Computed values

Crystal & Symmetry & System & Theory & Density of states N(E) averaged over approximately E_F ± 0.4 eV [states/eV per atom] \\
\hline
Ta2CN & P-3m1 & - & MGGAC & 0.424 \\
TiTe2 & P63mc & As substituting for Te (site 1 of 2), 1 in 16 & r2SCAN+D3(BJ) & 0.374 \\